Calculated properties

TASK gives GeO2/Ge(111) interface with a nearby oxygen vacancy (distance to interface 1 = 3.0 Å, in a-GeO2, Ge coordination number 2) (remark: one site in one model; shallow levels aren't counted) a most stable charge state over the full Ge bandgap of 0.00 e.